HfTaC$_2$ in R-3m by r²SCAN+rVV10 → total magnetic moment per atom 0.0 Bohr magnetons per atom
LuSnSbO$_6$ in P312 by r2SCAN meta-GGA → total magnetic moment per atom 0.0 Bohr magnetons per atom